compound  symmetry  system  functional  MLIP adsorption energy of COOH at the MLIP-relaxed geometry, without DFT relaxation [eV]  MLIP adsorption energy of HCOO at the MLIP-relaxed geometry, without DFT relaxation [eV]  COOH adsorption energy minus HCOO adsorption energy from a machine learning potential on its own optimised structure without DFT reoptimisation [eV]
nickel gallium telluride (Ni3GaTe2)  #194  (0001) surface  learned potential, on a structure that it relaxed and DFT didn't  1.14  0.82  0.31